Q: What does r2SCAN+D3(BJ) give for the (110) surface plane of cubic Li₃Cd [Fm3̄m] (13.9 Å slab) (remark: doubtful: it includes the strain energy of another functional's geometry)?
A: The surface energy per unit area is 0.77 J m-2.

Q: What does PBE give for the (112̄0) surface plane of trigonal Ta₆C₂N [P312] (8.1 Å slab) (remark: doubtful: the cell's symmetry or starting geometry may have kept it from a lower structure)?
A: The mean nearest-neighbor separation is 2.128 angstrom, the height difference between the highest and lowest nuclei in the film is 6.719 angstrom and the shortest interatomic distance is 2.049 angstrom.

Q: What does PBE give for the (11-20) surface of Sn2GeSi [P3m1] (6.4 Å film, hydrogen-capped)?
A: The E_vac − E_VBM is 5.00 eV.

Task: estimate the PET-OMAD-S (machine-learned potential) result for orthorhombic InGa₄P₅ [Imm2].
Answer: Voigt–Reuss–Hill shear modulus 39.91 GPa and polycrystalline Young's modulus (Hill) 101.7 GPa

Q: What does PBEsol give for rhombohedral InGa₂AlO₆ [R3]?
A: The calculated density is 6.232 g/cm³, the mean nearest-neighbor separation is 1.934 angstrom, the unit-cell parameter a is 5.084 angstrom, the c is 13.47 angstrom, the average bond length from Ga to its 6 closest atoms is 2.011 angstrom and the average bond length from In to its 6 closest atoms is 2.175 angstrom.

Task: estimate the PBEsol result for trigonal W₂Ti₂C₃Si [P3̄m1].
Answer: formation energy per atom -0.50 eV/atom

Q: What does PBE give for Mn2CoNiAl2Si2 [P-4m2]?
A: The calculated density is 6.204 g/cm³, the mean nearest-neighbor separation is 2.434 angstrom, the average bond length from Co to its 8 closest atoms is 2.428 angstrom and the average bond length from Ni to its 8 closest atoms is 2.468 angstrom.

Task: estimate the PBEsol result for the (010) surface of monoclinic ZrO2 [P21/c] (10.4 Å film).
Answer: E_vac − E_VBM 3.58 eV

Q: What does r²SCAN give for the Si_B defect (site 1 of 4) in trigonal AlBN₂ [P3m1] (8.33% Si doping)?
A: The calculated largest spacing between adjacent energy levels near the Fermi level is 4.735 eV and the calculated energy gap between occupied and unoccupied states is 0.000 eV.

Task: estimate the PBEsol result for the (112̄0) surface plane of rhombohedral Hg₂Zn₃S₅ [R3m] (7.8 Å slab).
Answer: mean nearest-neighbor separation 2.331 angstrom, height difference between the highest and lowest nuclei in the film 6.751 angstrom and shortest interatomic distance 2.239 angstrom

Task: estimate the RPBE result for the (010) surface plane of monoclinic ScInN₂ [C2/m] (8.0 Å slab).
Answer: vacuum work function 3.99 eV

Task: estimate the HSEsol result for the (11-20) surface of Hg2SeTe [R3m] (4.5 Å film).
Answer: calculated lowest direct bandgap 1.897 eV

Q: What does PBEsol give for a (311) film of Au (about 12 Å thick, with Co for the outermost Au)?
A: The vacuum work function is 5.25 eV.

Task: estimate the PBE result for Ge substituting for Ga in Ga2S2Te [I41md] (1 in 12).
Answer: calculated largest spacing between adjacent energy levels near the Fermi level 0.759 eV and calculated energy gap between occupied and unoccupied states 0.077 eV

Q: What does PBEsol give for SnGeSi [P3m1]?
A: The unit-cell parameter a is 4.163 angstrom, the c is 10.22 angstrom, the calculated density is 4.751 g/cm³, the mean nearest-neighbor separation is 2.512 angstrom and the closest contact distance among atoms other than hydrogen is 2.407 angstrom.

Task: estimate the PBE+D3(BJ) result for a neutral Li interstitial in Ga2TeSe [P-6m2] (32-atom cell, from the pure elements) (remark: doubtful).
Answer: defect formation energy -0.71 eV

Q: What does AM05 give for the neutral Va_Se defect in rhombohedral Zn₂SSe [R3m] (28 atoms/cell)?
A: The calculated largest spacing between adjacent energy levels near the Fermi level is 2.181 eV and the calculated energy gap between occupied and unoccupied states is 2.181 eV.

Task: estimate the PW91 result for rhombohedral KNaTa₂O₆ [R3].
Answer: directional harmonic mean hole mass ⟨1/mh*⟩⁻¹ 4.231 m0 and alloy formation enthalpy from the R3̄ parent compounds NaTaO₃ and KTaO₃ 13.85 meV atom⁻¹

Task: estimate the PBEsol result for the (112̄0) surface plane of trigonal CoCuSn₂ [P3̄m1] (6.0 Å slab).
Answer: mean nearest-neighbor separation 2.524 angstrom, height difference between the highest and lowest nuclei in the film 3.876 angstrom and shortest interatomic distance 2.506 angstrom

Task: estimate the PBE+D3(BJ) result for the neutral S_Se defect (site 6 of 7) in trigonal W₄SSe₇ [P3m1] (36 atoms/cell).
Answer: mean outward relaxation of the nearest neighbours around the defect -0.035 angstrom and largest host-atom relaxation distance 0.035 angstrom

Q: What does HSE06 give for W4CrMoN6 [P1]?
A: The calculated energy gap is 0.00 eV.

Q: What does rev-vdW-DF2 give for the (101) surface plane of ThCr2Si2-type BaRh₂As₂ (7.7 Å slab)?
A: The surface energy per unit area is 0.91 J m-2.

Q: What does PBE+D3 give for the neutral Nᵢ defect in tetragonal GeSi₅N₈ [I4̄] (28 atoms/cell)?
A: The calculated largest spacing between adjacent energy levels near the Fermi level is 1.251 eV and the calculated energy gap between occupied and unoccupied states is 0.577 eV.

Q: What does LDA give for monoclinic Ti₃NiSi₄ [Pm]?
A: The atomic volume is 13.5 Å^3/atom.

Q: What does PBE+D3(BJ) give for In3GaSe4 [P3m1]?
A: The unit-cell parameter a is 3.968 angstrom and the c is 16.46 angstrom.

Task: estimate the MACE-MPA-0 (machine-learned potential) result for the (001) surface plane of tetragonal Ru₂Al₃ [I4/mmm] (7.1 Å slab).
Answer: surface energy per unit area 1.45 J m-2

Q: What does r²SCAN give for the (11-20) surface of KCrS2 [R-3m] (7.2 Å film)?
A: The EA is 3.21 eV.

Task: estimate the rev-vdW-DF2 result for rhombohedral SrCaBrCl₃ [R3m].
Answer: formation energy per atom -2.57 eV/atom

Q: What does PBE give for the (010) surface plane of marcasite iron ditelluride [Pnnm] (15.4 Å slab) (remark: doubtful: it includes the strain energy of another functional's geometry)?
A: The surface energy per unit area is 0.83 J m-2.

Q: What does revPBE+D3(BJ) give for the (0001) surface plane of hexagonal diamond tin (film thickness: 18.9 Å, termination: H)?
A: The vacuum work function is 4.17 eV.

Q: What does PBEsol+D3(BJ) give for a 2D slab of skippenite (Bi₂Se₂Te) (thickness of 3 layers)?
A: The E_vac − E_VBM is 5.28 eV.

Q: What does r²SCAN give for Li substituting for Mg in B2 MgSc [Pm-3m] (1 in 16)?
A: The substitutional energy is 0.61 eV.